r2SCAN+rVV10 run on freestanding ZrO2 membrane with (111) faces and 5 cation layers, derived from the polar oIII polymorph (Pca2_1), polar axis ∥ c, H2O adsorbed on both sides (2 per side per 46 Å² cell), the positive side losing 1 H⁺ per cell to the negative side (remark: not checked against measurements) finished: cation interlayer distance d_1,2, counted from the positive polar face = 2.965 Å, cation interlayer distance d_2,3, counted from the positive polar face = 2.957 Å, cation interlayer distance d_3,4, counted from the positive polar face = 2.964 Å, cation interlayer distance d_4,5, counted from the positive polar face = 2.966 Å
r2SCAN+rVV10 run on unsupported (001) nanosheet of 6 cation layers taken from the θ polymorph of Al2O3 (C2/m), indexed on a 11.8 × 2.9 × 5.6 Å cell, 2×1 cell, with 1 × (O added as a peroxide) on each face per 34 Å² cell (remark: not checked against measurements) finished: separation of cation layers 1 and 2 (layer 1 outermost, mean of the two faces) = 2.646 Å, separation of cation layers 2 and 3 (layer 1 outermost, mean of the two faces) = 2.838 Å, separation of cation layers 3 and 4 (layer 1 outermost, mean of the two faces) = 2.600 Å
r2SCAN+rVV10 run on vacuum-separated Hf0.5Zr0.5O2 (101) slab containing 8 cation planes and constructed from the tetragonal structure (space group P42/nmc), hkl for a 3.6 × 3.6 × 5.2 Å cell, Hf/Zr planes alternating, 4 × (O → 2 F) per face per 45 Å² (remark: not checked against measurements; the film left that phase as it relaxed, and what it became depends on the search) finished: out-of-plane distance between metal-ion layers 1 and 2, numbered from the termination with the higher vacuum level = 3.200 Å, out-of-plane distance between metal-ion layers 2 and 3, numbered from the termination with the higher vacuum level = 2.969 Å, out-of-plane distance between metal-ion layers 3 and 4, numbered from the termination with the higher vacuum level = 2.983 Å, out-of-plane distance between metal-ion layers 4 and 5, numbered from the termination with the higher vacuum level = 2.989 Å, out-of-plane distance between metal-ion layers 5 and 6, numbered from the termination with the higher vacuum level = 2.988 Å, out-of-plane distance between metal-ion layers 6 and 7, numbered from the termination with the higher vacuum level = 2.967 Å
r2SCAN+rVV10 run on a free-standing (111) film of 2 cation layers cut from polar orthorhombic (Pca21) HfO2, polar axis c, 1×2 cell, with 1 × (O²⁻ added on the positive face and O²⁻ taken off on the negative face) per 90 Å² cell, faces named by its polarization as cut (remark: not checked against measurements; the film left that phase as it relaxed, and what it became depends on the search) finished: cation interlayer distance d_1,2, counted from the positive polar face = 3.129 Å